- the reaction Al(Me-amd)(CH3)2* → Al(Me-amd)(CH3)* + CH3* on Al/Ru-terminated RuAl(110), Me-amd: N,N'-dimethylacetamidinate: rev-vdW-DF2 Al–C distance in the transition state, breaking bond 2.44 angstrom, imaginary frequency of the transition state (magnitude, rigid slab) 94 1/cm, net Bader charge of the adsorbate at the transition state 0.04 e, ZPE correction to the forward barrier -0.04 eV
- AlH(CH<sub>3</sub>)<sub>2</sub>* dissociation to AlH(CH<sub>3</sub>)* and CH<sub>3</sub>* on Al–Co-terminated CoAl(110) with an adlayer of 14.3 Al atoms nm⁻², 0.91 nm² of surface per periodic cell: rev-vdW-DF2 Al–C distance in the transition state, breaking bond 2.65 angstrom, imaginary frequency of the transition state (magnitude, rigid slab) 67 1/cm, ZPE correction to the forward barrier -0.01 eV
- reaction Al(EtCp)Cl2* → AlCl2* + (EtCp)* on Al-terminated Ni2Al3(10-11): rev-vdW-DF2 Al–C distance in the transition state, breaking bond 2.48 angstrom, imaginary frequency of the transition state (magnitude, rigid slab) 85 1/cm, net Bader charge of the adsorbate at the transition state -2.64 e, ZPE correction to the forward barrier -0.06 eV
- reaction Al(CH3)3* → Al(CH3)2* + CH3* on Al/Ni-terminated NiAl(110) precovered with 1.2 dmap per nm², 1.64 nm² cell, dmap: 1-dimethylamino-2-propoxide: rev-vdW-DF2 (remark: counts from the reactant's rearranged layer; the top may be too high, as its layer is in a higher form than the reactant's; the search may have missed a lower arrangement of the layer) Al–C distance in the transition state, breaking bond 3.10 angstrom, imaginary frequency of the transition state (magnitude, rigid slab) 49 1/cm, net Bader charge of the adsorbate at the transition state 0.00 e, ZPE correction to the forward barrier -0.02 eV